DFT results

Calculations on Sc4In3N7 (I4/mmm) ((001)-plane biaxial strain: +1%) with DFT (PBEsol) yield a conduction-band effective mass of 0.30 m0. With mBJ, we obtain for anti-La2O3-type Mg3N2 (+3% (11-20) biaxial strain, out-of-plane dimension fixed) a conduction-band effective mass of 0.24 m0. Calculations on Cs2PbZn2S4 (C2/m) ((001)-plane biaxial strain: +0.8%) with DFT (LDA) yield a conduction-band effective mass of 0.49 m0. Calculations on MgZn5S6 (C222) (uniaxial strain ∥ [001]: -3%) with hybrid DFT (HSE06) yield a conduction-band effective mass of 0.21 m0.